Pb5GeSn4 (R3m, #160) was studied in PET-MAD-S 1.6 (machine-learned potential) (remark: without LO-TO splitting), where its highest Γ-point phonon frequency equals 176 cm⁻¹.
CuAgSi4Sb6 (Cm) was studied in SevenNet-0 (machine-learned potential) (remark: without LO-TO splitting), where its highest Γ-point phonon frequency equals 318 cm⁻¹.
NiCrSb2 (P6_3/mmc, #194) was studied in MACE-MPA-0 (machine-learned potential) (remark: not the ground state; without LO-TO splitting), where its highest Γ-point phonon frequency equals 176 cm⁻¹.
Within SevenNet-l3i5 (machine-learned potential), Pt12In2AlGa (I4/mmm) (remark: without LO-TO splitting) is found to have a highest Γ-point phonon frequency of 203 cm⁻¹.
Ti5Pt3 (P-4m2, #115) was studied in EAM (force field) (remark: without LO-TO splitting), where its highest Γ-point phonon frequency equals 425 cm⁻¹.
Within PET-MAD-S 1.6 (machine-learned potential), BiSbTe (Pnma) (remark: without LO-TO splitting) is found to have a highest Γ-point phonon frequency of 165 cm⁻¹.
In2NbSbO8 (P2, #3) was studied in CHGNet 0.3.0 (machine-learned potential) (remark: without LO-TO splitting), where its highest Γ-point phonon frequency equals 690 cm⁻¹.
BaSe2O (P-421m) was studied in MACE-MPA-0 (machine-learned potential) (remark: without LO-TO splitting), where its highest Γ-point phonon frequency equals 407 cm⁻¹.
CoPt7 (Fm-3m, #225) was studied in SevenNet-0 (machine-learned potential) (remark: without LO-TO splitting), where its highest Γ-point phonon frequency equals 140 cm⁻¹.
Within EAM (force field), AgPt7 (R-3m, #166) (remark: without LO-TO splitting) is found to have a highest Γ-point phonon frequency of 169 cm⁻¹.
CsCl-type PuSe was studied in BLYP (remark: without LO-TO splitting), where its highest Γ-point phonon frequency equals 82 cm⁻¹.
Co3Pt2Ni3 (R-3m) was studied in EAM (force field) (remark: without LO-TO splitting), where its highest Γ-point phonon frequency equals 278 cm⁻¹.
Ni2CoAl4 (P4/mmm, #123) was studied in DFT-PBEsol (remark: without LO-TO splitting), where its highest Γ-point phonon frequency equals 377 cm⁻¹.
Cd5ZnS5Te (P3m1) was studied in DFT-r2SCAN (remark: without LO-TO splitting), where its highest Γ-point phonon frequency equals 322 cm⁻¹.
TiZnGa (P6_3/mmc, #194) was studied in DFT (LDA) (remark: without LO-TO splitting), where its highest Γ-point phonon frequency equals 276 cm⁻¹.
PbZn2SnS4 (Pmmm, #47) was studied in PET-MAD-S 1.6 (machine-learned potential) (remark: without LO-TO splitting), where its highest Γ-point phonon frequency equals 273 cm⁻¹.
GaNbO4 (P2/c, #13) was studied in MACE-MPA-0 (machine-learned potential) (remark: without LO-TO splitting), where its highest Γ-point phonon frequency equals 778 cm⁻¹.
Within PET-OMat-S (machine-learned potential), Sr2NiPt3Si4 (P-4m2, #115) (remark: without LO-TO splitting) is found to have a highest Γ-point phonon frequency of 318 cm⁻¹.
Within MACE-MPA-0 (machine-learned potential), BiNi2GaO6 (R3, #146) (remark: without LO-TO splitting) is found to have a highest Γ-point phonon frequency of 596 cm⁻¹.
A sheet of WS2 (+0.5% biaxial strain in its plane) was studied in Stillinger-Weber (force field) (remark: without LO-TO splitting), where its highest Γ-point phonon frequency equals 486 cm⁻¹.
Within PET-MAD-S 1.6 (machine-learned potential), Al5P3As2 (C2, #5) (remark: without LO-TO splitting) is found to have a highest Γ-point phonon frequency of 423 cm⁻¹.
Within DFT-PBEsol, Lu3O8 (P-62m) (on the lattice of U3O8) (remark: without LO-TO splitting) is found to have a highest Γ-point phonon frequency of 486 cm⁻¹.
Within EAM (force field), Fe3Ni5 (P4/mmm) (remark: without LO-TO splitting) is found to have a highest Γ-point phonon frequency of 308 cm⁻¹.
Within PET-OMat-S (machine-learned potential), HfZr3P4 (P3m1, #156) (remark: without LO-TO splitting) is found to have a highest Γ-point phonon frequency of 375 cm⁻¹.